1. orthorhombic Al2CoY (space group Cmcm), (001) facet, 7.0 Å thick film: r²SCAN+rVV10+SOC (remark: doubtful: it includes the strain energy of another functional's geometry) specific surface energy 1.83 J/m2